Relaxed structures from a DFT study of Li on Zn's site next to N on Se's site in ZnSe (F-43m)

They can include metastable forms and reference structures, such as a clean host or a free molecule. Learned potentials proposed many of the starting structures, and made any amorphous part.

A periodic cell (LiNSe127Zn127, charge -2), relaxed in DD-r2SCAN (15.6% exact exchange):
256
Lattice="-11.3277 11.3277 11.3277 11.3277 -11.3277 11.3277 11.3277 11.3277 -11.3277" pbc="T T T"
Se 9.964 9.965 -9.937
Zn 11.294 8.556 -8.512
Zn 8.555 11.295 -8.512
Se 9.915 7.082 -7.076
Se 7.081 9.916 -7.076
Zn 11.324 5.673 -5.664
Zn 8.495 8.496 -5.669
Zn 5.673 11.324 -5.664
Zn 11.326 11.327 -5.725
Zn 5.652 5.652 -5.646
Se 15.576 4.254 -4.251
Se 12.751 7.105 -4.272
Se 9.917 9.918 -4.26
Se 7.104 12.752 -4.272
Se 4.253 15.577 -4.251
Se 4.238 4.239 -4.232
Se 9.91 4.248 -4.243
Se 7.076 7.077 -4.243
Se 4.248 9.91 -4.243
Zn 5.595 2.802 -2.765
Zn 11.324 2.832 -2.828
Zn 17.004 2.837 -2.831
Zn 2.801 5.596 -2.765
Zn 8.48 5.654 -2.822
Zn 14.156 5.683 -2.849
Zn 5.653 8.481 -2.822
Zn 11.325 8.5 -2.847
Zn 2.831 11.325 -2.828
Zn 8.499 11.326 -2.847
Zn 5.682 14.157 -2.849
Zn 2.837 17.005 -2.831
Se 9.908 1.416 -1.414
Se 15.581 1.417 -1.415
Se 7.066 4.241 -1.409
Se 12.747 4.256 -1.422
Se 4.24 7.067 -1.409
Se 9.91 7.08 -1.42
Se 1.415 9.908 -1.414
Se 7.079 9.911 -1.42
Se 4.255 12.748 -1.422
Se 1.416 15.582 -1.415
Se 4.166 1.436 -1.344
Se 1.435 4.167 -1.344
Zn 5.602 -0.001 -0.001
Zn 17.022 0.007 0.007
Zn 8.475 2.823 0.01
Zn 14.166 2.835 -0.004
Zn -0.002 5.603 -0.001
Zn 5.619 5.619 0.026
Zn 11.325 5.664 -0.001
Zn 2.822 8.476 0.01
Zn 8.486 8.487 0.002
Zn 5.663 11.326 -0.001
Zn 11.325 11.326 -0.002
Zn 2.834 14.167 -0.004
Zn 0.006 17.023 0.007
Li 0.343 0.344 0.344
Zn 2.551 2.552 0.327
Se 9.908 -1.414 1.416
Se 15.581 -1.415 1.417
Se 4.166 -1.344 1.436
Se 7.06 1.417 1.417
Se 12.745 1.415 1.416
Se 18.429 1.416 1.416
Se -1.345 4.167 1.436
Se 4.202 4.202 1.403
Se 9.909 4.248 1.415
Se 15.579 4.247 1.417
Se 1.416 7.061 1.417
Se 7.067 7.068 1.411
Se 12.743 7.081 1.417
Se -1.415 9.908 1.416
Se 4.247 9.91 1.415
Se 9.908 9.908 1.416
Se 1.415 12.746 1.416
Se 7.08 12.744 1.417
Se -1.416 15.582 1.417
Se 4.247 15.58 1.417
Se 1.415 18.43 1.416
N 1.478 1.479 1.479
Zn 2.551 0.327 2.552
Zn 0.326 2.552 2.552
Zn 5.595 -2.766 2.802
Zn 11.324 -2.829 2.832
Zn 17.004 -2.832 2.838
Zn 8.475 0.01 2.823
Zn 14.166 -0.004 2.835
Zn 5.621 2.841 2.841
Zn 11.325 2.833 2.833
Zn 17.016 2.817 2.817
Zn -2.766 5.596 2.802
Zn 2.84 5.622 2.841
Zn 8.489 5.665 2.836
Zn 14.165 5.662 2.833
Zn 0.009 8.476 2.824
Zn 5.665 8.49 2.836
Zn 11.329 8.499 2.84
Zn -2.829 11.325 2.832
Zn 2.832 11.326 2.833
Zn 8.498 11.33 2.84
Zn -0.005 14.167 2.835
Zn 5.661 14.165 2.833
Zn -2.832 17.005 2.838
Zn 2.816 17.017 2.817
Se 4.238 -4.232 4.239
Se 9.91 -4.243 4.249
Se 7.066 -1.409 4.241
Se 1.435 -1.344 4.167
Se -1.345 1.436 4.167
Se 4.202 1.402 4.203
Se 9.909 1.415 4.248
Se 15.579 1.417 4.248
Se -4.233 4.239 4.239
Se 1.402 4.202 4.203
Se 7.078 4.248 4.249
Se -1.41 7.067 4.241
Se 4.248 7.079 4.249
Se -4.244 9.91 4.249
Se 1.414 9.91 4.248
Se 1.416 15.58 4.248
Se 15.576 -4.251 4.254
Se 12.747 -1.423 4.256
Se 12.742 4.25 4.25
Se 9.91 7.083 4.251
Se 7.082 9.91 4.251
Se -1.423 12.748 4.256
Se 4.249 12.742 4.25
Se -4.252 15.577 4.254
Zn 2.801 -2.766 5.596
Zn 5.619 0.026 5.62
Zn -2.766 2.802 5.596
Zn 2.84 2.841 5.622
Zn 0.025 5.619 5.62
Zn 11.324 -5.664 5.674
Zn 5.652 -5.646 5.653
Zn 8.481 -2.823 5.654
Zn 14.156 -2.85 5.683
Zn 11.325 -0.001 5.664
Zn 8.489 2.836 5.666
Zn 14.164 2.832 5.662
Zn -5.647 5.652 5.653
Zn 5.666 5.667 5.668
Zn 11.332 5.675 5.675
Zn -2.823 8.481 5.654
Zn 2.835 8.49 5.666
Zn 8.51 8.511 5.685
Zn -5.665 11.324 5.674
Zn -0.002 11.326 5.664
Zn 5.674 11.333 5.675
Zn -2.851 14.157 5.683
Zn 2.832 14.165 5.662
Se 9.915 -7.077 7.082
Se 12.751 -4.272 7.105
Se 7.076 -4.243 7.077
Se 4.24 -1.409 7.067
Se 9.91 -1.42 7.08
Se 1.416 1.417 7.061
Se 7.067 1.411 7.068
Se 12.743 1.417 7.081
Se -1.41 4.241 7.067
Se 4.248 4.248 7.079
Se 9.91 4.251 7.083
Se -4.244 7.077 7.077
Se 1.41 7.068 7.068
Se 7.083 7.084 7.084
Se 12.739 7.089 7.089
Se -7.077 9.916 7.082
Se -1.421 9.911 7.08
Se 4.25 9.91 7.083
Se 9.916 9.917 7.097
Se 1.416 12.744 7.081
Se 7.088 12.74 7.089
Se -4.273 12.752 7.105
Zn 8.495 -5.669 8.496
Zn 5.653 -2.822 8.482
Zn 11.325 -2.847 8.5
Zn 2.822 0.01 8.476
Zn 8.486 0.001 8.487
Zn 0.009 2.823 8.476
Zn 5.665 2.836 8.49
Zn 11.329 2.84 8.499
Zn -2.823 5.654 8.482
Zn 2.835 5.665 8.49
Zn 8.51 5.685 8.511
Zn -5.67 8.496 8.496
Zn 0.001 8.487 8.487
Zn 5.684 8.511 8.511
Zn -2.848 11.326 8.5
Zn 2.839 11.33 8.499
Zn 11.294 -8.512 8.556
Zn 11.377 8.556 8.556
Zn -8.513 11.295 8.556
Zn 8.555 11.377 8.556
Se 7.081 -7.077 9.916
Se 9.917 -4.261 9.918
Se 4.248 -4.243 9.911
Se 1.415 -1.414 9.909
Se 7.079 -1.42 9.911
Se -1.415 1.416 9.909
Se 4.247 1.415 9.91
Se 9.908 1.416 9.909
Se -4.244 4.248 9.911
Se 1.414 4.248 9.91
Se 7.082 4.251 9.911
Se -7.078 7.082 9.916
Se -1.421 7.08 9.911
Se 4.25 7.083 9.911
Se 9.916 7.097 9.917
Se -4.261 9.918 9.918
Se 1.415 9.908 9.909
Se 7.096 9.917 9.917
Se 9.964 -9.937 9.965
Se -9.938 9.965 9.965
Zn 8.555 -8.512 11.295
Zn 5.673 -5.664 11.325
Zn 2.831 -2.829 11.325
Zn 8.499 -2.847 11.326
Zn 5.663 -0.001 11.326
Zn 11.325 -0.002 11.327
Zn -2.829 2.832 11.325
Zn 2.832 2.832 11.326
Zn 8.498 2.84 11.33
Zn -5.665 5.673 11.325
Zn -0.002 5.664 11.326
Zn 5.674 5.675 11.333
Zn -2.848 8.5 11.326
Zn 2.839 8.499 11.33
Zn -8.513 8.556 11.295
Zn -0.003 11.326 11.326
Zn 8.555 8.556 11.378
Se 4.255 -1.423 12.748
Se 1.415 1.415 12.747
Se 7.08 1.417 12.744
Se -1.423 4.256 12.748
Se 4.249 4.25 12.743
Se 1.416 7.081 12.744
Se 7.088 7.089 12.74
Se 7.104 -4.272 12.752
Se -4.273 7.105 12.752
Zn 5.682 -2.85 14.157
Zn 2.834 -0.004 14.167
Zn -0.005 2.835 14.167
Zn 5.661 2.832 14.166
Zn -2.851 5.683 14.157
Zn 2.832 5.662 14.166
Se 4.253 -4.251 15.577
Se 1.416 -1.415 15.582
Se -1.416 1.417 15.582
Se 4.247 1.417 15.58
Se 1.416 4.247 15.58
Se -4.252 4.254 15.577
Zn 2.837 -2.832 17.005
Zn 0.006 0.007 17.023
Zn -2.832 2.837 17.005
Zn 2.816 2.817 17.017
Se 1.415 1.416 18.43

A periodic cell (LiNSe127Zn127, charge -1, net moment 1 μB), relaxed in r2SCAN:
256
Lattice="-11.333 11.333 11.333 11.333 -11.333 11.333 11.333 11.333 -11.333" pbc="T T T"
Se 9.966 9.967 -9.926
Zn 11.298 8.535 -8.515
Zn 8.534 11.299 -8.515
Se 9.919 7.083 -7.078
Se 7.081 9.92 -7.078
Zn 5.656 5.657 -5.653
Zn 11.33 5.67 -5.666
Zn 8.497 8.498 -5.67
Zn 5.669 11.331 -5.666
Se 15.582 4.255 -4.253
Se 12.755 7.11 -4.277
Se 9.922 9.923 -4.265
Se 7.109 12.756 -4.277
Se 4.254 15.583 -4.253
Se 4.238 4.239 -4.237
Se 9.913 4.249 -4.245
Se 7.079 7.08 -4.246
Se 4.248 9.914 -4.245
Zn 14.162 5.685 -2.851
Zn 5.684 14.163 -2.851
Zn 5.604 2.812 -2.777
Zn 11.331 2.833 -2.831
Zn 17.007 2.837 -2.834
Zn 2.811 5.605 -2.777
Zn 8.488 5.659 -2.827
Zn 5.657 8.489 -2.827
Zn 11.331 8.503 -2.846
Zn 2.832 11.332 -2.831
Zn 8.502 11.332 -2.846
Zn 2.836 17.009 -2.834
Se 9.913 1.415 -1.415
Se 15.586 1.417 -1.416
Se 7.07 4.239 -1.41
Se 12.752 4.258 -1.425
Se 4.238 7.072 -1.41
Se 9.914 7.083 -1.422
Se 1.414 9.914 -1.415
Se 7.082 9.915 -1.422
Se 4.257 12.753 -1.425
Se 1.416 15.587 -1.416
Se 4.166 1.432 -1.345
Se 1.43 4.167 -1.345
Zn 5.62 0 0.001
Zn 17.019 0.005 0.006
Zn 8.49 2.826 0.008
Zn 14.169 2.836 -0.005
Zn -0.001 5.621 0.001
Zn 5.632 5.633 0.005
Zn 11.332 5.668 -0.003
Zn 2.825 8.491 0.008
Zn 8.489 8.49 -0.001
Zn 5.666 11.333 -0.003
Zn 11.329 11.33 0.001
Zn 2.835 14.17 -0.005
Zn 0.004 17.02 0.006
Li 0.221 0.223 0.223
Zn 2.636 2.637 0.265
Se 9.913 -1.416 1.416
Se 15.586 -1.416 1.418
Se 4.166 -1.346 1.432
Se 7.069 1.416 1.417
Se 12.75 1.415 1.416
Se 18.431 1.416 1.417
Se -1.347 4.167 1.432
Se 4.21 4.211 1.42
Se 15.583 4.249 1.417
Se 9.915 4.25 1.416
Se 1.415 7.07 1.417
Se 7.065 7.066 1.412
Se 12.748 7.084 1.418
Se -1.417 9.914 1.416
Se 4.249 9.916 1.416
Se 9.909 9.91 1.417
Se 7.082 12.749 1.418
Se 1.414 12.752 1.416
Se -1.418 15.587 1.418
Se 4.248 15.584 1.417
Se 1.415 18.432 1.417
N 1.642 1.643 1.644
Zn 2.636 0.264 2.638
Zn 0.263 2.637 2.638
Zn 5.604 -2.777 2.813
Zn 11.331 -2.831 2.834
Zn 17.007 -2.834 2.837
Zn 8.49 0.007 2.827
Zn 14.169 -0.005 2.837
Zn 5.656 2.842 2.843
Zn 11.334 2.834 2.834
Zn 17.012 2.82 2.82
Zn -2.779 5.605 2.813
Zn 2.841 5.657 2.843
Zn 8.499 5.67 2.835
Zn 14.168 5.665 2.834
Zn 0.006 8.491 2.827
Zn 5.669 8.5 2.835
Zn 11.333 8.502 2.839
Zn -2.832 11.332 2.834
Zn 2.833 11.335 2.834
Zn 8.5 11.334 2.839
Zn -0.007 14.17 2.837
Zn 5.664 14.169 2.834
Zn -2.835 17.009 2.837
Zn 2.818 17.013 2.82
Se 4.238 -4.237 4.24
Se 9.913 -4.246 4.249
Se 7.07 -1.411 4.24
Se 1.43 -1.346 4.168
Se -1.347 1.432 4.168
Se 4.21 1.42 4.212
Se 15.583 1.417 4.25
Se -4.238 4.239 4.24
Se 1.418 4.211 4.212
Se -1.412 7.072 4.24
Se -4.247 9.914 4.249
Se 1.416 15.584 4.25
Se 15.582 -4.253 4.255
Se 12.752 -1.425 4.259
Se 9.915 1.415 4.25
Se 7.084 4.253 4.253
Se 12.747 4.253 4.254
Se 4.252 7.085 4.253
Se 9.914 7.086 4.254
Se 1.414 9.916 4.251
Se 7.085 9.915 4.254
Se 4.252 12.748 4.254
Se -1.427 12.753 4.259
Se -4.254 15.583 4.255
Zn 2.811 -2.777 5.606
Zn -0.001 0 5.621
Zn 5.632 0.004 5.634
Zn -2.779 2.812 5.606
Zn 0.003 5.633 5.634
Zn 5.656 -5.653 5.658
Zn 11.33 -5.666 5.671
Zn 14.162 -2.852 5.685
Zn 8.488 -2.828 5.659
Zn 11.332 -0.003 5.668
Zn 2.841 2.842 5.658
Zn 8.499 2.834 5.671
Zn 14.168 2.834 5.666
Zn -5.654 5.657 5.658
Zn 5.672 5.673 5.674
Zn 11.336 5.678 5.678
Zn -2.829 8.489 5.659
Zn 2.833 8.5 5.671
Zn 8.513 8.514 5.686
Zn -5.667 11.331 5.671
Zn -0.004 11.333 5.668
Zn 5.676 11.338 5.678
Zn -2.853 14.163 5.685
Zn 2.833 14.169 5.666
Se 9.919 -7.079 7.083
Se 12.755 -4.278 7.11
Se 7.079 -4.246 7.08
Se 4.238 -1.411 7.072
Se 9.914 -1.422 7.084
Se 1.415 1.416 7.071
Se 7.065 1.412 7.067
Se 12.748 1.417 7.084
Se -1.412 4.239 7.072
Se 4.252 4.253 7.085
Se 9.914 4.254 7.087
Se -4.248 7.08 7.08
Se 1.41 7.066 7.067
Se 7.088 7.089 7.089
Se 12.745 7.095 7.096
Se -7.08 9.92 7.083
Se -1.423 9.915 7.084
Se 4.253 9.915 7.087
Se 9.923 9.924 7.102
Se 1.416 12.749 7.084
Se 7.094 12.746 7.096
Se -4.279 12.756 7.11
Zn 11.298 -8.515 8.535
Zn 8.497 -5.671 8.499
Zn 5.657 -2.828 8.489
Zn 11.331 -2.846 8.504
Zn 2.825 0.007 8.492
Zn 8.489 -0.001 8.491
Zn 0.006 2.826 8.492
Zn 5.669 2.834 8.501
Zn 11.333 2.838 8.502
Zn -2.829 5.659 8.489
Zn 2.833 5.67 8.501
Zn 8.513 5.685 8.515
Zn -5.672 8.498 8.499
Zn -0.002 8.49 8.491
Zn 5.684 8.514 8.515
Zn -8.516 11.299 8.535
Zn -2.847 11.332 8.504
Zn 2.837 11.334 8.502
Zn 11.373 8.553 8.553
Zn 8.552 11.374 8.553
Se 7.081 -7.079 9.921
Se 9.922 -4.265 9.924
Se 4.248 -4.246 9.915
Se 1.414 -1.416 9.915
Se 7.082 -1.422 9.915
Se -1.417 1.415 9.915
Se 4.249 1.415 9.917
Se 9.909 1.416 9.911
Se -4.247 4.249 9.915
Se 1.414 4.25 9.917
Se 7.085 4.254 9.915
Se -7.08 7.083 9.921
Se -1.423 7.083 9.915
Se 4.253 7.086 9.915
Se 9.923 7.101 9.924
Se -4.266 9.923 9.924
Se 1.415 9.91 9.911
Se 7.1 9.924 9.924
Se 9.966 -9.927 9.967
Se -9.928 9.967 9.967
Zn 8.534 -8.515 11.3
Zn 5.669 -5.666 11.331
Zn 2.832 -2.831 11.333
Zn 8.502 -2.846 11.332
Zn 5.666 -0.003 11.334
Zn 11.329 0.001 11.331
Zn -2.832 2.833 11.333
Zn 2.833 2.834 11.335
Zn 8.501 2.838 11.335
Zn -5.667 5.67 11.332
Zn -0.004 5.668 11.334
Zn 5.677 5.678 11.338
Zn -8.516 8.535 11.3
Zn -2.847 8.503 11.332
Zn 2.837 8.502 11.335
Zn -0.001 11.33 11.331
Zn 8.552 8.553 11.375
Se 7.082 1.417 12.75
Se 4.252 4.253 12.748
Se 1.416 7.084 12.75
Se 7.094 7.095 12.747
Se 7.109 -4.278 12.756
Se 4.257 -1.425 12.754
Se 1.414 1.415 12.752
Se -1.427 4.258 12.754
Se -4.279 7.11 12.756
Zn 5.684 -2.852 14.164
Zn 2.835 -0.005 14.17
Zn -0.007 2.836 14.17
Zn 5.664 2.834 14.17
Zn -2.853 5.685 14.164
Zn 2.833 5.665 14.17
Se 4.254 -4.253 15.584
Se 1.416 -1.416 15.588
Se -1.418 1.417 15.588
Se 4.248 1.417 15.584
Se 1.416 4.249 15.584
Se -4.254 4.255 15.584
Zn 2.836 -2.834 17.009
Zn 0.004 0.005 17.021
Zn -2.835 2.837 17.009
Zn 2.819 2.82 17.014
Se 1.415 1.416 18.433

A periodic cell (LiNSe127Zn127, charge -2), relaxed in r2SCAN:
256
Lattice="-11.333 11.333 11.333 11.333 -11.333 11.333 11.333 11.333 -11.333" pbc="T T T"
Se 9.97 9.97 -9.942
Zn 11.298 8.559 -8.515
Zn 8.558 11.299 -8.514
Se 9.92 7.085 -7.08
Se 7.084 9.921 -7.08
Zn 11.329 5.676 -5.666
Zn 8.498 8.499 -5.671
Zn 5.675 11.33 -5.666
Zn 11.331 11.332 -5.728
Zn 5.654 5.655 -5.648
Se 15.583 4.256 -4.253
Se 12.757 7.109 -4.275
Se 9.922 9.923 -4.263
Se 7.108 12.757 -4.275
Se 4.255 15.584 -4.253
Se 4.239 4.24 -4.233
Se 9.914 4.25 -4.245
Se 7.079 7.08 -4.245
Se 4.25 9.915 -4.245
Zn 14.162 5.686 -2.851
Zn 5.685 14.163 -2.851
Zn 5.598 2.803 -2.766
Zn 11.33 2.833 -2.83
Zn 17.012 2.839 -2.833
Zn 2.802 5.599 -2.766
Zn 8.484 5.656 -2.823
Zn 5.655 8.485 -2.823
Zn 11.33 8.504 -2.848
Zn 2.832 11.33 -2.83
Zn 8.503 11.331 -2.848
Zn 2.838 17.012 -2.833
Se 9.912 1.417 -1.414
Se 15.589 1.417 -1.415
Se 7.069 4.242 -1.409
Se 12.753 4.258 -1.423
Se 4.242 7.069 -1.409
Se 9.915 7.083 -1.421
Se 1.416 9.913 -1.414
Se 7.083 9.916 -1.421
Se 4.257 12.754 -1.423
Se 1.417 15.59 -1.415
Se 4.166 1.437 -1.343
Se 1.436 4.167 -1.343
Zn 5.604 -0.001 -0.001
Zn 17.03 0.008 0.008
Zn 8.479 2.824 0.011
Zn 14.172 2.836 -0.004
Zn 5.622 5.623 0.027
Zn 11.33 5.667 -0.001
Zn 2.824 8.48 0.011
Zn 8.49 8.491 0.002
Zn 5.666 11.331 -0.001
Zn 11.331 11.332 -0.001
Zn 2.835 14.173 -0.004
Zn 0.007 17.031 0.008
Li 0.338 0.339 0.339
Zn 2.554 2.554 0.329
Se 9.912 -1.414 1.417
Se 15.589 -1.415 1.418
Se 4.166 -1.343 1.438
Se 7.062 1.417 1.418
Se 12.752 1.416 1.416
Se 18.439 1.416 1.416
Se -1.344 4.167 1.438
Se 4.203 4.204 1.403
Se 9.913 4.25 1.416
Se 15.587 4.249 1.418
Se 1.417 7.063 1.418
Se 7.07 7.071 1.412
Se 12.749 7.084 1.418
Se -1.415 9.913 1.417
Se 4.249 9.914 1.416
Se 9.912 9.913 1.417
Se 1.415 12.752 1.416
Se 7.083 12.75 1.418
Se -1.416 15.59 1.418
Se 4.248 15.587 1.418
Se 1.415 18.44 1.416
N 1.476 1.476 1.476
Zn 2.553 0.329 2.555
Zn 0.328 2.554 2.555
Zn 5.598 -2.767 2.803
Zn 11.33 -2.83 2.833
Zn 17.012 -2.833 2.839
Zn 8.479 0.01 2.825
Zn 14.172 -0.004 2.836
Zn 5.624 2.843 2.843
Zn 11.331 2.834 2.834
Zn 17.024 2.818 2.818
Zn -2.767 5.599 2.803
Zn 2.842 5.625 2.843
Zn 8.494 5.668 2.838
Zn 14.171 5.664 2.834
Zn 0.01 8.48 2.825
Zn 5.667 8.494 2.838
Zn 11.334 8.503 2.842
Zn -2.831 11.33 2.833
Zn 2.833 11.332 2.834
Zn 8.502 11.335 2.842
Zn -0.005 14.173 2.836
Zn 5.664 14.172 2.834
Zn -2.834 17.012 2.839
Zn 2.817 17.025 2.818
Se 4.239 -4.233 4.24
Se 7.069 -1.409 4.243
Se 1.437 -1.343 4.167
Se -1.344 1.437 4.167
Se 4.203 1.403 4.204
Se 9.913 1.416 4.25
Se 15.587 1.417 4.249
Se -4.234 4.24 4.24
Se 1.402 4.204 4.204
Se -1.41 7.069 4.243
Se 1.415 9.914 4.25
Se 1.417 15.587 4.249
Se 15.583 -4.253 4.256
Se 9.914 -4.245 4.251
Se 12.753 -1.423 4.258
Se 7.081 4.251 4.251
Se 12.748 4.252 4.252
Se 4.25 7.082 4.251
Se 9.915 7.086 4.254
Se -4.246 9.915 4.251
Se 7.085 9.915 4.254
Se 4.251 12.749 4.252
Se -1.424 12.754 4.258
Se -4.254 15.584 4.256
Zn 2.802 -2.767 5.599
Zn 5.622 0.026 5.623
Zn -2.767 2.803 5.599
Zn 2.842 2.843 5.625
Zn 0.026 5.623 5.623
Zn 11.329 -5.667 5.676
Zn 5.654 -5.648 5.655
Zn 14.162 -2.851 5.686
Zn 8.484 -2.823 5.657
Zn 11.33 -0.001 5.667
Zn 8.494 2.838 5.669
Zn 14.171 2.833 5.665
Zn -5.649 5.655 5.655
Zn 5.669 5.67 5.671
Zn 11.338 5.677 5.678
Zn -2.824 8.485 5.657
Zn 2.837 8.494 5.668
Zn 8.514 8.515 5.688
Zn -5.667 11.329 5.676
Zn -0.002 11.331 5.667
Zn 5.677 11.338 5.678
Zn -2.852 14.163 5.686
Zn 2.833 14.172 5.665
Se 9.92 -7.08 7.085
Se 12.757 -4.275 7.109
Se 7.079 -4.245 7.08
Se 4.242 -1.409 7.07
Se 9.915 -1.421 7.084
Se 1.417 1.417 7.063
Se 7.07 1.412 7.071
Se 12.749 1.418 7.084
Se -1.41 4.242 7.07
Se 4.25 4.251 7.083
Se 9.915 4.253 7.086
Se -4.246 7.08 7.08
Se 1.411 7.071 7.071
Se 7.087 7.088 7.088
Se 12.746 7.092 7.093
Se -7.081 9.921 7.085
Se -1.422 9.916 7.084
Se 4.253 9.915 7.086
Se 9.921 9.922 7.102
Se 7.092 12.747 7.093
Se -4.276 12.757 7.109
Se 1.417 12.75 7.084
Zn 8.498 -5.671 8.5
Zn 5.655 -2.823 8.485
Zn 11.33 -2.848 8.505
Zn 2.824 0.01 8.48
Zn 8.49 0.002 8.491
Zn 0.01 2.824 8.48
Zn 5.667 2.838 8.495
Zn 11.334 2.841 8.503
Zn -2.824 5.656 8.485
Zn 2.837 5.668 8.495
Zn 8.514 5.688 8.515
Zn -5.672 8.499 8.5
Zn 0.001 8.491 8.491
Zn 5.687 8.515 8.515
Zn -2.849 11.331 8.504
Zn 2.84 11.335 8.503
Zn 11.298 -8.515 8.559
Zn 11.383 8.558 8.559
Zn -8.516 11.299 8.559
Zn 8.558 11.383 8.559
Se 7.084 -7.08 9.921
Se 9.922 -4.263 9.923
Se 4.249 -4.245 9.915
Se 1.416 -1.414 9.913
Se 7.083 -1.421 9.916
Se -1.415 1.417 9.913
Se 4.249 1.416 9.915
Se 9.913 1.417 9.914
Se 1.415 4.25 9.914
Se -4.246 4.25 9.915
Se 7.085 4.253 9.916
Se -7.081 7.085 9.921
Se -1.422 7.083 9.916
Se 4.253 7.086 9.916
Se 9.921 7.101 9.922
Se -4.264 9.923 9.923
Se 1.416 9.913 9.913
Se 7.101 9.922 9.922
Se 9.97 -9.943 9.971
Se -9.943 9.97 9.971
Zn 8.558 -8.515 11.299
Zn 5.675 -5.667 11.33
Zn 11.331 -5.728 11.332
Zn 2.832 -2.83 11.331
Zn 8.503 -2.848 11.331
Zn 5.666 -0.001 11.331
Zn 11.331 -0.002 11.332
Zn -2.831 2.833 11.331
Zn 2.833 2.834 11.332
Zn 8.502 2.841 11.335
Zn -5.667 5.676 11.33
Zn -0.002 5.667 11.331
Zn 5.677 5.678 11.339
Zn -2.849 8.504 11.331
Zn 2.84 8.503 11.335
Zn -8.516 8.559 11.299
Zn -0.003 11.332 11.332
Zn 8.558 8.559 11.384
Se 4.251 4.252 12.749
Se 7.092 7.093 12.747
Se 7.108 -4.275 12.758
Se 4.257 -1.423 12.754
Se 1.415 1.416 12.753
Se 7.083 1.418 12.75
Se -1.424 4.258 12.754
Se -4.276 7.109 12.758
Se 1.417 7.084 12.75
Zn 5.685 -2.851 14.163
Zn 2.835 -0.004 14.174
Zn -0.005 2.836 14.174
Zn 5.664 2.833 14.172
Zn -2.852 5.686 14.163
Zn 2.832 5.664 14.172
Se 4.255 -4.253 15.584
Se 1.416 -1.415 15.59
Se -1.416 1.417 15.59
Se 4.248 1.417 15.588
Se 1.417 4.249 15.588
Se -4.254 4.256 15.584
Zn 2.838 -2.833 17.013
Zn 0.007 0.007 17.032
Zn -2.834 2.839 17.013
Zn 2.817 2.818 17.025
Se 1.415 1.416 18.441
